Simulation summary

crystal	case	theory	Pd–O(carboxy) bond length, shortest [Å]	longest Pd–O coordination bond length to a carboxyl donor atom [Å]	bond length R(Pd–OH) [Å]	Pd–O distance to the aqua ligand [Å]
aqueous species Pd(C3H2O4)(OH)(H2O)⁻	square planar, singlet, ligand bound by 2 carboxyl O; ligand, in any protonation state: malonate	B3LYP-D4/C-PCM with no outer waters	2.006	2.039	1.984	2.096